IGZO (space group #10), Sn(Ga)–V(O) center, ordered cation arrangement, O site bonded to 2 Ga and 2 Zn at 1.99 Å on average, net magnetization 1 μB (q = +2), 0 μB (q = +1) by HISS (remark: one charge is never the lowest (negative U); the pair isn't bound at some charges; such barriers missed their lab check, and real ones can be far lower) => classical capture barrier from the configuration-coordinate curves (electron capture at charge +2) 0.36 eV, Marcus capture barrier (electron capture at charge +2) 0.32 eV, classical capture barrier from the configuration-coordinate curves (hole capture at charge +1) 0.06 eV, Marcus capture barrier (hole capture at charge +1) 0.04 eV
monoclinic hafnium oxide (space group #14), As(Hf), overall spin moment 1 μB when the defect charge is 0, 0 μB when it is -1 by HSE (remark: one charge is never the lowest (negative U); the host also self-traps holes; from an extrapolated curve; such barriers missed their lab check, and real ones can be far lower) => classical capture barrier from the configuration-coordinate curves (hole capture at charge -1) 0.29 eV
bixbyite indium oxide (space group #206), vanadium substitutional on In, In site, CN = 6 (O), d_avg = 2.19 Å, M = 0 μB (q = +2), 1 μB (q = +1) by HISS (remark: such barriers missed their lab check, and real ones can be far lower) => classical capture barrier from the configuration-coordinate curves (electron capture at charge +2) 0.06 eV, Marcus capture barrier (electron capture at charge +2) 0.10 eV
zinc-blende SiGe (space group #216), Tc(Si), chemically ordered alloy, total spin moment of 1 μ_B in the 0 charge state and 0 μ_B in the -1 charge state by HSE (remark: such barriers missed their lab check, and real ones can be far lower) => classical capture barrier from the configuration-coordinate curves (electron capture at charge 0) 1.39 eV, Marcus capture barrier (electron capture at charge 0) 1.61 eV, Marcus capture barrier (hole capture at charge -1) 0.61 eV
β-silicon nitride (space group #176), Sb(N), N site, CN = 3 (Si), d_avg = 1.74 Å, M = 0 μB (q = +4), 1 μB (q = +3) by HSE (remark: it has rearranged away from the named sites; an unsure charge correction; such barriers missed their lab check, and real ones can be far lower) => classical capture barrier from the configuration-coordinate curves (hole capture at charge +3) 0.18 eV, Marcus capture barrier (hole capture at charge +3) 0.17 eV
low quartz (silica), Fe(Si), overall spin moment 5 μB when the defect charge is -1, 4 μB when it is -2 by HISS (remark: such barriers missed their lab check, and real ones can be far lower) => classical capture barrier from the configuration-coordinate curves (electron capture at charge -1) 0.01 eV, Marcus capture barrier (electron capture at charge -1) 0.01 eV
wurtzite GaN (space group P63mc), vacancy of Ga next to a vacancy of N, net spin 2 μB at charge +2 and 1 μB at charge +1 by r²SCAN (remark: from an extrapolated curve; such barriers missed their lab check, and real ones can be far lower) => classical capture barrier from the configuration-coordinate curves (electron capture at charge +2) 2.38 eV
beta-Ga2O3 (space group C2/m), Li on Ga's site, on the Ga site with 4 O neighbours at a mean 1.84 Å, net spin 3 μB at charge +1 and 2 μB at charge 0, in a metastable form at charge 0 by DD-r²SCAN (remark: the spin is unsure; from an extrapolated curve; such barriers missed their lab check, and real ones can be far lower) => classical capture barrier from the configuration-coordinate curves (electron capture at charge +1) 1.35 eV
monoclinic zirconia, S(O), O site, CN = 3 (Zr), d_avg = 2.09 Å, M = 0 μB (q = +4), 1 μB (q = +3) by HISS (remark: it has rearranged away from the named sites; one charge is never the lowest (negative U); a lower electronic state was found; one vibration describes it poorly; such barriers missed their lab check, and real ones can be far lower) => classical capture barrier from the configuration-coordinate curves (electron capture at charge +4) 1.23 eV, Marcus capture barrier (electron capture at charge +4) 0.04 eV
diamond cubic Si (space group Fd-3m), Co on Si's site, net spin 2 μB at charge -1 and 3 μB at charge -2 by HISS (remark: such barriers missed their lab check, and real ones can be far lower) => classical capture barrier from the configuration-coordinate curves (electron capture at charge -1) 0.15 eV, Marcus capture barrier (electron capture at charge -1) 0.14 eV, Marcus capture barrier (hole capture at charge -2) 1.94 eV
α-Al2O3 (space group R-3c), interstitial Au, net spin 1 μB at charge +2 and 0 μB at charge +1 by HSE (remark: the same atoms are lower as another defect; it has rearranged away from the named sites; from an extrapolated curve; such barriers missed their lab check, and real ones can be far lower) => classical capture barrier from the configuration-coordinate curves (hole capture at charge +1) 0.76 eV
4H-silicon carbide, Ca(Si), k configuration on the Si sublattice, M(q = +1) = 1 μ_B, M(q = 0) = 2 μ_B by HISS (remark: the spin is unsure; may be a broken-symmetry spin state; from an extrapolated curve; such barriers missed their lab check, and real ones can be far lower) => classical capture barrier from the configuration-coordinate curves (hole capture at charge 0) 0.08 eV
zinc-blende GaAs (space group F-43m), Si on Ga's site next to a vacancy of As, net spin 0 μB at charge 0 and 1 μB at charge -1 by DD-r²SCAN (remark: the same atoms are lower as another defect; such barriers missed their lab check, and real ones can be far lower) => classical capture barrier from the configuration-coordinate curves (electron capture at charge 0) 0.03 eV, Marcus capture barrier (electron capture at charge 0) 0.02 eV